DFT results

Ni2AgSn in #225, (111) biaxial strain, ε = +0.8% by DFT (PBE) -> lattice parameter a 6.213 Å, volumetric mass density 9.527 g cm⁻³, mean nearest-neighbour (NN) spacing 2.661 Å, min. Sn–1NN distance 2.658 Å, distance from Sn to its farthest first-shell neighbor 2.701 Å, out-of-plane strain ε⊥ for the (111) orientation -0.592 %
ZrNb5CN5 in #99, [001] axis strained uniaxially by +0.8% by DFT (PBEsol) -> lattice parameter a 3.121 Å, lattice parameter c 13.39 Å, volumetric mass density 8.119 g cm⁻³, mean nearest-neighbour (NN) spacing 2.180 Å, min. C–1NN distance 2.128 Å, distance from C to its farthest first-shell neighbor 2.207 Å
HfWO5 in I4mm, at 3 GPa by DFT (PBE) (remark: doubtful) -> lattice parameter a 5.313 Å, average distance from the Hf site to its 5 nearest neighbors 2.013 Å
WMoS2Se2 in P-6m2 by PBE+D3(BJ) -> lattice parameter a 3.211 Å, lattice parameter c 12.46 Å, volumetric mass density 7.492 g cm⁻³, mean nearest-neighbour (NN) spacing 2.467 Å, min. Mo–1NN distance 2.514 Å, distance from Mo to its farthest first-shell neighbor 2.514 Å
HfZr2N3 in #187, (0001) biaxial strain, ε = +1% by DFT (PBEsol) -> lattice parameter a 3.179 Å, lattice parameter c 16.20 Å, volumetric mass density 9.440 g cm⁻³, mean nearest-neighbour (NN) spacing 2.275 Å, min. Hf–1NN distance 2.268 Å, distance from Hf to its farthest first-shell neighbor 2.271 Å
Mg2Zn3O5 in #119 by DFT (PBEsol) -> lattice parameter a 3.237 Å, lattice parameter c 22.65 Å, volumetric mass density 4.545 g cm⁻³, mean nearest-neighbour (NN) spacing 1.972 Å, min. Zn–1NN distance 1.975 Å, distance from Zn to its farthest first-shell neighbor 1.979 Å
InLiSe in C2/m, at 4 GPa by DFT (r2SCAN) -> lattice parameter a 6.350 Å, unit-cell edge length b 8.409 Å, lattice parameter c 10.79 Å, volumetric mass density 4.636 g cm⁻³, mean nearest-neighbour (NN) spacing 2.455 Å, mean first-shell distance ⟨R⟩ for the Se site 2.414 Å
RbFe2Bi2 in #139, magnetic moments reversed on every other (001) plane by DFT (PBEsol) -> lattice parameter a 3.558 Å, lattice parameter c 19.27 Å, volumetric mass density 8.373 g cm⁻³, mean nearest-neighbour (NN) spacing 2.800 Å